Calculated properties

Task: estimate the DFT (LDA) result for perovskite CaTiO3 with 1 Sr for Ca and 1 Zr for Ti in 8 formula units (one quasi-random cell, stress-free) (remark: not checked against measurements; the perovskite cell's tilts and polarity may come from its cation order).
Answer: energy relative to 0.875 perovskite CaTiO3 + 0.125 perovskite SrZrO3 65.0 meV per formula unit